Q: What does GW (G0W0@r2SCAN) give for TiIrMgAl in F4̄3m, No. 216?
A: The computed E_g is 1.39 eV.

Task: estimate the SCAN+rVV10 result for NaCaCdAs in F4̄3m, No. 216 (remark: doubtful: the gap is so narrow that the bands may be crossed or inverted).
Answer: computed E_g 0.12 eV

Task: estimate the PBEsol+DMFT result for ordered NbSe₀.₅S₀.₅ in Pmm2, No. 25.
Answer: computed E_g 0.00 eV

Q: What does DFT (PBEsol) give for V₄GaGe in P4/mmm, No. 123 (biaxially strained by +2% in the (001) plane)?
A: The computed E_g is 0.00 eV.

Task: estimate the HSE06 hybrid DFT result for bct Si in I4/mmm, No. 139.
Answer: computed E_g 0.79 eV
When Si (α) is measured, the band gap is 1.1 eV.

Task: estimate the PBE0-1/3 result for HfSSe in P3m1 (-1.6% biaxial strain in the (0001) plane).
Answer: computed E_g 1.85 eV

Task: estimate the DFT (PBEsol) result for MgCdS2 in Cm.
Answer: computed E_g 2.01 eV

Task: estimate the HSE06 hybrid DFT result for MgTiCu₄In₂ in P4/mmm, No. 123.
Answer: computed E_g 0.00 eV